{"compound": "AgAsN₂", "space_group": "I-42d, #122", "method": "DFT-r2SCAN", "remark": "doubtful", "εs": 12.2}
{"compound": "Be2SSe", "space_group": "I-42d", "system": "at 16 GPa", "method": "DFT-r2SCAN", "εs": 6.8}
{"compound": "AgPN2", "space_group": "I-42d", "system": "at 4 GPa", "method": "DFT-PBEsol", "εs": 11.3}
{"compound": "RbBe₂F₅", "space_group": "C2, #5", "system": "shear strain of +2.25% between the [001] and [010] directions", "method": "DFT-r2SCAN", "εs": 4.5}
{"compound": "KNaNb₂O₆", "space_group": "Pm, #6", "system": "-2.25% (001) biaxial strain", "method": "DFT-r2SCAN", "εs": 43.9, "experimental value": "unstrained K0.5Na0.5NbO3 (alloy, Amm2): static permittivity = 522 (at 10 kHz)"}
{"compound": "CaGa2O4", "space_group": "P21/m", "method": "DFT-r2SCAN", "εs": 12.6, "experimental value": "CaGa2O4 (phase not stated): static permittivity = 10.6 (ceramic, at microwave frequency, sintered at 1275 C)"}
{"compound": "Na₂LiTlI₄", "space_group": "Cmmm, #65", "system": "-1% (010) biaxial strain", "method": "DFT-r2SCAN", "εs": 13.5}
{"compound": "Sr₆SeSTe₄", "space_group": "C2/m, #12", "method": "DFT-PBEsol", "εs": 11.9}
{"compound": "BaCdOPo", "space_group": "P6₃mc, #186", "system": "+0.75% (10-10) biaxial strain", "method": "DFT-PBEsol", "remark": "doubtful", "εs": 14.6}
{"compound": "AgScS2", "space_group": "P-4m2", "method": "DFT-PBEsol", "εs": 9.9}
{"compound": "ScMg₃AlO₆", "space_group": "R3m, #160", "method": "DFT-PBEsol", "εs": 11.2}
{"compound": "ScCu₃Al₂O₆", "space_group": "P-3m1, #164", "method": "DFT-PBEsol", "εs": 11.0}